hexagonal Ru(0001) deposited on monoclinic Pt₃Si(110)
functional: r2SCAN+rVV10
W_sep: 4.62 J m-2
shortest film–substrate distance: 2.52 angstrom
V_CPD: -0.44 eV